DFT results

crystal; symmetry; case; theory; calculated electronic band gap [eV]
SnHf3Cd4O12; #2; +3% strain applied along the [001] axis; HSE; 3.68
Mo2W2SeTe7; #156; +1% strain applied along the [1-100] axis; HSE; 0.70
Zn5S3Se2; #160; -; r2SCANh; 2.64
Co2Ni3; #65; at the lattice parameters of Rh3Co2; BEEF-vdW; 0.00
GaPd2Ba; #166; -; PBEsol+DMFT; 0.00
GeSi5; #156; at the lattice parameters of SnSi5; LAK; 1.05
KPH; P1; +3% uniaxial strain along [100], other dimensions held; HSE; 2.86
SnF4 (tin(IV) fluoride); #15; -; evGW0@PBEsol; 6.83